Simulation summary

BN [F-43m], complex of Be replacing B and Be replacing B (Be_B–Be_B), charge -1, spin 1/2, about C2v symmetry, nucleus: B with 4 N at 1.55 to 1.58 Å, 3.96 Å from the atom with the most spin, mean of 2 alike | HSE06 | quadrupole coupling eQVzz/h of ¹¹B: -0.27 MHz | field-gradient asymmetry η: 0.76 | net spin on the atom (in its Voronoi cell): 0.006 electrons | net p spin on the atom (in its PAW sphere): 0.004 electrons